DFT results

HfTaV2O6 (R3) was studied in r²SCAN (remark: not the ground state), where its volume equals 11 A^3/atom.